monoclinic yttrium scandium gallium nitride YScGaN$_{3}$ (Pm, #6); r2SCAN; volume: 12.1 Å³ per atom
tetragonal magnesium aluminum silicide MgAlSi (P4/nmm, #129); rev-vdW-DF2; volume: 18.1 Å³ per atom
orthorhombic magnesium tin oxide MgSnO$_{2}$ (Imma, #74), -2.4% uniaxial strain along [010]; PET-OMAD-S+D3(BJ) (machine-learned potential); energy relative to the unstrained cell: 5.855 meV/atom; uniaxial stress, positive in tension: -5.042 GPa
monoclinic AuAg$_{7}$InSn intermetallic (Pm, #6), -0.8% uniaxial strain along [001]; r2SCAN; density of states within about 0.2 eV of the Fermi level: 0.295 states/eV per atom; energy relative to the unstrained cell: 0.282 meV/atom; uniaxial stress, positive in tension: -0.488 GPa
monoclinic barium bismuth tantalum oxide Ba$_{2}$BiTaO$_{6}$ (C2/m, #12); PBEsol; elastic Debye temperature: 316.4 K
monoclinic W$_{4}$STe$_{7}$ (Cm, #8); rev-vdW-DF2; energy of formation: -0.15 eV per atom
alpha-cristobalite SiO2 (P41212), at 6 GPa; PBEsol; hole mass (harmonic mean over directions): 1.808 m_e
HfMoN2 (P-6m2); PET-OMat-S (machine-learned potential); elastic constant C44: 164.3 GPa; Poisson's ratio (Hill average): 0.274; longitudinal speed of sound in a polycrystal: 6.426 km/s; transverse speed of sound in a polycrystal: 3.584 km/s; elastic Debye temperature: 532.7 K
ReMoS$_{2}$Se$_{2}$, 2D slab; PBEsol; density of states within about 0.2 eV of the Fermi level: 0.528 states/eV per atom
hexagonal tantalum hafnium nitride Ta$_{2}$HfN$_{3}$ (P-6, #174), on the lattice of Ta2NbN3; PW91; calculated band gap: 0.00 eV
Ti$_{2}$Te$_{3}$S, 2D slab, on the lattice of Mo2Te3S; LDA (remark: doubtful); work function: 4.98 eV
orthorhombic PtSn$_{4}$ intermetallic (Ccce, #68), +2% biaxial strain in the (001) plane; r2SCAN; density of states within about 0.2 eV of the Fermi level: 0.333 states/eV per atom; energy relative to the unstrained cell: 7.241 meV/atom; mean in-plane stress, positive in tension: 2.330 GPa
orthorhombic B$_{4}$PAs$_{2}$Sb (Pmm2, #25); PBE; volume: 14.3 Å³ per atom
Rb2MnSe2 (Ibam); PBE; net moment: 1.00 μB per atom
NdLaSe6, sheet; LDA (remark: doubtful); work function: 5.86 eV
rhombohedral Al$_{2}$PAs (R3m, #160), +1.5% uniaxial strain along [11-20]; PBE+D4; volume: 21.7 Å³ per atom